Co$_{4}$NiAl$_{3}$ (No. 65) by EAM (force field) (remark: doubtful: the cell and its end members may not have kept one structure) → mixing energy relative to Co$_{5}$Al$_{3}$ and Ni$_{5}$Al$_{3}$ in the Cmmm structure -14.19 meV atom⁻¹